According to transition-state theory on optB88-vdW//r2SCAN+rVV10 (no better than guessing on published processes), the initial uptake of (2,4-dimethylpentadienyl)(ethylcyclopentadienyl)ruthenium after the inhibitor trimethoxy(propyl)silane (100 Pa; a layer with a one-molecule gap in each cell wherever it stays) on clean Ru(0001) compared with amorphous SiO₂ with an OH density of 4.1 nm⁻² (P_prec = 10 Pa) (remark: r2SCAN+rVV10 missed its lab check on sticking probabilities; first steps on ideal surfaces, not a film's selectivity; one patch of a glass that a learned potential made; the limits are for a further step that takes 1 s or no time; the slab has a lower form; this approach missed its lab check on selectivity; uptake on SiO2 is rough) has a lower limit of log_10[R_uptake(Ru(0001))/R_uptake(SiO₂)] at 150 °C of 0.0 and a log10(uptake rate on Ru(0001) / uptake rate on SiO₂) at 150 °C, upper limit of 4.3.